Computed values

Crystal & Symmetry & Method & Atomic volume [A^3/atom] \\
\hline
Zr2Co2AsSb & #160 & GGA-PBEsol & 17.1 \\